Calculated properties

With QSGW with the vertex, we obtain for KGaSnSe4 (space group I222, orthorhombic) (at the r2SCAN+rVV10 geometry) a computed VBM–CBM gap of 3.44 eV. Experiment gives KGaSnSe4 (β, monoclinic) a band gap of 1.73 eV (composition K0.996Ga1.038Sn0.963Se4).